Calculated properties

According to optB88-vdW//r2SCAN+rVV10, the reaction O-H* + ZrCl4 → O-ZrCl3* + HCl at a full inhibitor layer of butanethiol (bound by BuSH + OH* → C4H9S* + H2O; 3.3 per nm²), less one molecule per cell, on a-HfO2 (6.7 OH/nm²) (1.19 nm² cell) (remark: not checked against measurements; an unconfirmed saddle; one patch of a glass that a learned potential made) has an apparent barrier (transition state vs. separated reactants) of -0.81 eV, an Ea from the adsorbed state of 0.91 eV and a TS energy on the inhibited surface relative to that on the uninhibited surface, each at its best site of 0.67 eV.